{"compound": "tetragonal barium tungsten oxide", "method": "HSE", "calculated bandgap energy [eV]": 5.84}
{"compound": "trigonal GeSi6C", "space_group": "P3m1", "system": "biaxially strained by +1.5% in the (0001) plane", "method": "LDA", "mean atomic volume [A^3/atom]": 17.8}